Computed values

Q: What does r²SCAN molecular dynamics give for the recoil ejection of Se from the surface of monolayer of WSe2 (kick along the outward normal to the Se atom, which has 3 Se-W bonds to the surface and is outermost, 1.51 nm² cell at 0 K, one trajectory after a recoil of 6.259 eV)?
A: The normal kinetic energy of the Se atom at 14.93 fs is 4.82 eV, the normal kinetic energy of the Se atom at 32.44 fs is 2.79 eV, the normal kinetic energy of the Se atom at 52.03 fs is 1.41 eV, the normal kinetic energy of the Se atom at 86.06 fs is 0.68 eV, the normal kinetic energy of the Se atom at 128.06 fs is 0.49 eV and the normal kinetic energy of the Se atom at 176.06 fs is 0.37 eV.